With r2SCAN+rVV10, we obtain for a two-dimensional (2D) nanosheet of 2H-WTe2 (2 layers) a CBM depth below vacuum of 3.73 eV.
With r2SCAN+rVV10, we obtain for Bi_Sn in zeta′-Au5Sn (1 in 4) a substitution energy E_sub of 0.63 eV.
Calculations on the (0001) surface of Au3Sn3Bi (R-3) (12.1 Å film) with r2SCAN+SOC yield a WF of 4.69 eV.
With DFT (LDA), we obtain for Pb_Bi in BiCrS3 (P-1, No. 2) (1 in 6) (remark: doubtful: it includes the strain energy of another functional's geometry) a substitution energy E_sub of -0.28 eV.
With DFT (LDA), we obtain for Mg2C3 (Pnnm) a computed max. energy gap near EF of 1.561 eV and a computed energy separation between the highest filled and lowest empty states of 1.561 eV.
Calculations on Ni2BiSbO8 (Imm2, No. 44) with DFT (r2SCAN) yield a mean density of states in a window of roughly ±0.4 eV centred on EF of 0.110 states/eV per atom, a spin polarization P close to the Fermi level of 94.74 %, a largest atomic spin magnetic moment of 1.053 μB and a mixing enthalpy with respect to I41md NiBiO4 and I41md NiSbO4 of 6.347 meV atom⁻¹.
With rVV10, we obtain for TiMo3Se2Te6 (P3m1) a mean density of states in a window of roughly ±0.4 eV centred on EF of 0.313 states/eV per atom.
Calculations on Cu_Zr^0 in Zr4NiCu (P4/mcc, No. 124) (24-atom cell) with HSEsol yield a mean density of states in a window of roughly ±0.4 eV centred on EF of 0.808 states/eV per atom.